crystal, symmetry, functional, result
Ba5Si2Te, I4/mcm, r²SCAN, electron occupation of the 5p subshell per tellurium atom 5.3; occupied Te 5p band center relative to the Fermi level -3.86 eV
triclinic C20H20F6O4PS8, P-1, r2SCAN+rVV10, electron occupation of the 2p subshell per oxygen atom 4.0; occupied O 2p band center relative to the Fermi level -6.52 eV; electron occupation of the 3p subshell per sulfur atom 3.7; occupied S 3p band center relative to the Fermi level -5.50 eV; electron occupation of the 2p subshell per fluorine atom 5.4; occupied F 2p band center relative to the Fermi level -6.68 eV
tetragonal VMnRuGa, P4mm, r²SCAN, electron occupation of the 4s subshell per gallium atom 1.1; occupied Ga 4s band center relative to the Fermi level -7.83 eV; electron occupation of the 4p subshell per gallium atom 2.4; occupied Ga 4p band center relative to the Fermi level -4.12 eV
tetragonal La4Al3O10, I4/mmm, r²SCAN, electron occupation of the 5d subshell per lanthanum atom 1.2; occupied La 5d band center relative to the Fermi level -6.36 eV; electron occupation of the 4f subshell per lanthanum atom 0.3; occupied La 4f band center relative to the Fermi level -4.83 eV; electron occupation of the 3p subshell per aluminum atom 0.6; occupied Al 3p band center relative to the Fermi level -8.20 eV